Ti$_2$Pt$_3$Al [No. 65]
functional: DFT-r2SCAN
density of states at the Fermi energy: 0.68 per eV per atom

LaTaN$_3$ [No. 12]
functional: DFT-HSE06
calculated VBM–CBM gap: 0.00 eV

Ba$_2$(BO$_3$)Cl [No. 164]
functional: DFT-r2SCAN
average electron effective mass: 0.63 m₀

Sr$_2$PtGa$_3$ [No. 69]
functional: DFT-r2SCAN
density of states at the Fermi energy: 0.55 per eV per atom

Ti$_3$RhAl$_2$N [No. 227]
functional: DFT-r2SCAN
average Ti Bader charge: 1.31 e
average Rh Bader charge: -3.82 e
average Al Bader charge: 0.89 e
average N Bader charge: -1.91 e

Ti$_6$CoGe$_2$ [No. 189]
functional: DFT-r2SCAN
mean atomic volume: 15.6 Å³ per atom

Fe$_2$Ni$_6$Cu [No. 12]
functional: DFT-r2SCAN
elastic constant C$_{11}$: 325 GPa
elastic constant C$_{12}$: 174 GPa
elastic constant C$_{13}$: 124 GPa
elastic constant C$_{22}$: 269 GPa
elastic constant C$_{23}$: 163 GPa
elastic constant C$_{33}$: 321 GPa

CsTlFe$_2$Br$_8$ [No. 2]
functional: DFT-HSE06
calculated min. direct gap: 2.97 eV
calculated band gap including spin-orbit coupling: 2.87 eV

orthorhombic URe$_2$
functional: DFT-r2SCAN
elastic constant C$_{11}$: 315 GPa
elastic constant C$_{12}$: 180 GPa
elastic constant C$_{13}$: 177 GPa
elastic constant C$_{22}$: 282 GPa
elastic constant C$_{23}$: 159 GPa
elastic constant C$_{33}$: 191 GPa

FeNi [No. 59]
functional: DFT-r2SCAN
imaginary part of the interband dielectric function at 3 eV: 15
imaginary part of the interband dielectric function at 5 eV: 5.6

MgRu$_2$O$_6$ [No. 162]
functional: DFT-r2SCAN
elastic constant C$_{11}$: 245 GPa
elastic constant C$_{12}$: 93.3 GPa
elastic constant C$_{13}$: 86.6 GPa
elastic constant C$_{33}$: 153 GPa
elastic constant C$_{44}$: 65.8 GPa
elastic constant C$_{15}$: -10.8 GPa

Rb4AgI2Br [P2/m]
functional: r2SCAN + SOC
valence-band spin splitting: 0.00 meV
valence-band linear Rashba/Dresselhaus spin-splitting coefficient: 0.00 eV Å
SOC-induced conduction-band spin splitting: 0.00 meV
spin-splitting parameter α of the conduction band: 0.00 eV Å

La$_3$MgNi$_8$ [No. 160]
functional: DFT-r2SCAN
imaginary part of the interband dielectric function at 0.5 eV: 83
imaginary part of the interband dielectric function at 0.75 eV: 61
imaginary part of the interband dielectric function at 1 eV: 50
imaginary part of the interband dielectric function at 1.25 eV: 44
imaginary part of the interband dielectric function at 1.5 eV: 28
imaginary part of the interband dielectric function at 2 eV: 23

KTl$_3$In$_2$I$_6$ [No. 12]
functional: r2SCAN+rVV10 shifted to the HSE06 gap
refractive index at 589 nm at 48° to the c axis: 2.59
index of refraction for b-polarized light (589 nm): 2.59
index of refraction at 589 nm along a principal axis tilted 29° from a: 2.60

TiTa$_3$Mo$_4$ [No. 123]
functional: DFT-r2SCAN
ε′(633 nm): -2.3
imaginary relative permittivity (2nk) at 633 nm: 16

PaRh3H [Pm-3m]
functional: DFT-r2SCAN
EFG tensor eigenvalue V$_{zz}$ for Pa: 0.00 ×10²¹ V/m²
EFG tensor eigenvalue V$_{zz}$ for Rh: -4.44 ×10²¹ V/m²
η$_Q$(Rh): 0.00
EFG tensor eigenvalue V$_{zz}$ for H: 0.00 ×10²¹ V/m²